Computed values

* Ti$_{4}$IrN$_{2}$ (Cmcm): r2SCAN elastic tensor component C$_{44}$ 107 GPa, elastic tensor component C$_{55}$ 146 GPa, elastic tensor component C$_{66}$ 160 GPa
* HfNi$_{2}$Si$_{3}$ (I4/mmm): r2SCAN elastic tensor component C$_{11}$ 299 GPa, elastic tensor component C$_{12}$ 85.1 GPa, elastic tensor component C$_{13}$ 124 GPa, elastic tensor component C$_{33}$ 355 GPa, elastic tensor component C$_{44}$ 118 GPa, elastic tensor component C$_{66}$ 82.0 GPa
* MgPtCuGa (F-43m): r2SCAN elastic tensor component C$_{11}$ 145 GPa, elastic tensor component C$_{12}$ 129 GPa, elastic tensor component C$_{44}$ 72.6 GPa
* Cu$_{4}$SiP$_{8}$ (I4$_{1}$/a): r2SCAN elastic tensor component C$_{11}$ 142 GPa, elastic tensor component C$_{12}$ 60.6 GPa, elastic tensor component C$_{13}$ 72.5 GPa, elastic tensor component C$_{33}$ 187 GPa, elastic tensor component C$_{44}$ 77.6 GPa, elastic tensor component C$_{66}$ 71.3 GPa
* Ta$_{4}$Nb$_{2}$W$_{3}$ (P-3m1): r2SCAN elastic tensor component C$_{11}$ 311 GPa, elastic tensor component C$_{12}$ 179 GPa, elastic tensor component C$_{13}$ 194 GPa, elastic tensor component C$_{33}$ 321 GPa, elastic tensor component C$_{44}$ 67.1 GPa, elastic tensor component C$_{14}$ 16.4 GPa
* AgBi$_{2}$F$_{12}$ (P-1): r²SCAN+rVV10 elastic tensor component C$_{24}$ 3.3 GPa, elastic tensor component C$_{25}$ -1.0 GPa, elastic tensor component C$_{26}$ 2.3 GPa, elastic tensor component C$_{34}$ 0.7 GPa, elastic tensor component C$_{35}$ -2.9 GPa, elastic tensor component C$_{36}$ -2.0 GPa
* BaBi$_{2}$S$_{4}$ (Cmcm): r²SCAN+rVV10 elastic tensor component C$_{44}$ 19.7 GPa, elastic tensor component C$_{55}$ 24.8 GPa, elastic tensor component C$_{66}$ 44.4 GPa
* MoP$_{2}$O$_{7}$ (P2$_{1}$/c): r²SCAN+U elastic tensor component C$_{44}$ 86.5 GPa, elastic tensor component C$_{55}$ 28.4 GPa, elastic tensor component C$_{66}$ 56.4 GPa, elastic tensor component C$_{15}$ 0.9 GPa, elastic tensor component C$_{25}$ -17.2 GPa, elastic tensor component C$_{35}$ 17.3 GPa
* BaLaCuTe$_{3}$ (Pnma): r²SCAN+rVV10 elastic tensor component C$_{44}$ 30.1 GPa, elastic tensor component C$_{55}$ 12.4 GPa, elastic tensor component C$_{66}$ 21.9 GPa
* HfFeRhAl (F-43m): r2SCAN elastic tensor component C$_{11}$ 330 GPa, elastic tensor component C$_{12}$ 98.3 GPa, elastic tensor component C$_{44}$ 116 GPa
* lithium triflate (P2$_{1}$/c): r²SCAN+rVV10 elastic tensor component C$_{46}$ -1.8 GPa
* Sn$_{6}$Te$_{5}$S (C2/m): r²SCAN+rVV10 elastic tensor component C$_{46}$ 22.7 GPa
* C$_{18}$H$_{14}$MnN$_{8}$O$_{4}$ (P-1): r²SCAN+rVV10 elastic tensor component C$_{44}$ 6.4 GPa, elastic tensor component C$_{55}$ 12.0 GPa, elastic tensor component C$_{66}$ 6.5 GPa, elastic tensor component C$_{14}$ 2.9 GPa, elastic tensor component C$_{15}$ -12.6 GPa, elastic tensor component C$_{16}$ -5.9 GPa
* Sn$_{4}$AsTe$_{2}$S (P2/m): r²SCAN+rVV10 elastic tensor component C$_{11}$ 87.9 GPa, elastic tensor component C$_{12}$ 36.4 GPa, elastic tensor component C$_{13}$ 43.1 GPa, elastic tensor component C$_{22}$ 89.7 GPa, elastic tensor component C$_{23}$ 45.8 GPa, elastic tensor component C$_{33}$ 79.8 GPa
* bismuthyl nitrate (Pcca): r²SCAN+rVV10 elastic tensor component C$_{44}$ 25.5 GPa, elastic tensor component C$_{55}$ 29.9 GPa, elastic tensor component C$_{66}$ 40.2 GPa
* MgCoO$_{2}$ (P2$_{1}$/m): r²SCAN+U elastic tensor component C$_{44}$ 101 GPa, elastic tensor component C$_{55}$ 103 GPa, elastic tensor component C$_{66}$ 103 GPa, elastic tensor component C$_{15}$ 0.5 GPa, elastic tensor component C$_{25}$ 13.5 GPa, elastic tensor component C$_{35}$ -14.1 GPa
* Ti$_{4}$GaSn (C2/m): r2SCAN elastic tensor component C$_{44}$ 96.1 GPa, elastic tensor component C$_{55}$ 78.8 GPa, elastic tensor component C$_{66}$ 111 GPa, elastic tensor component C$_{15}$ -15.9 GPa, elastic tensor component C$_{25}$ -5.2 GPa, elastic tensor component C$_{35}$ 16.1 GPa
* Mg$_{6}$BiSb (Amm2): r²SCAN+rVV10 (remark: elastically unstable) elastic tensor component C$_{44}$ -2.1 GPa, elastic tensor component C$_{55}$ 18.4 GPa, elastic tensor component C$_{66}$ 8.0 GPa
* Ca2CrF6 (P21/c): r²SCAN+U elastic tensor component C$_{11}$ 91.1 GPa, elastic tensor component C$_{12}$ 33.1 GPa, elastic tensor component C$_{13}$ 25.8 GPa, elastic tensor component C$_{22}$ 40.9 GPa, elastic tensor component C$_{23}$ 33.9 GPa, elastic tensor component C$_{33}$ 49.8 GPa
* γ-lithium beryllium silicate: r2SCAN elastic tensor component C$_{11}$ 196 GPa, elastic tensor component C$_{12}$ 47.9 GPa, elastic tensor component C$_{13}$ 82.0 GPa, elastic tensor component C$_{22}$ 202 GPa, elastic tensor component C$_{23}$ 87.5 GPa, elastic tensor component C$_{33}$ 214 GPa
* Sc$_{2}$Ir$_{5}$InSi$_{2}$ (P4/mbm): r2SCAN elastic tensor component C$_{11}$ 322 GPa, elastic tensor component C$_{12}$ 136 GPa, elastic tensor component C$_{13}$ 149 GPa, elastic tensor component C$_{33}$ 389 GPa, elastic tensor component C$_{44}$ 108 GPa, elastic tensor component C$_{66}$ 118 GPa
* Ba$_{2}$Zn$_{2}$As$_{3}$ (C2/m): r²SCAN+rVV10 elastic tensor component C$_{46}$ -3.6 GPa
* ScRhF$_{6}$ (R-3): r2SCAN elastic tensor component C$_{15}$ 0.9 GPa
* ZrTi$_{2}$Ni$_{2}$Pd$_{2}$As$_{4}$ (Pm): r2SCAN elastic tensor component C$_{11}$ 196 GPa, elastic tensor component C$_{12}$ 104 GPa, elastic tensor component C$_{13}$ 94.6 GPa, elastic tensor component C$_{22}$ 215 GPa, elastic tensor component C$_{23}$ 112 GPa, elastic tensor component C$_{33}$ 254 GPa